{"formula": "SiP", "case": "sheet", "xc": "HSE06@PBE", "electron affinity [eV]": 3.63}
{"formula": "Mo3SSe5", "case": "sheet", "xc": "PBE", "remark": "doubtful", "electron affinity [eV]": 4.65}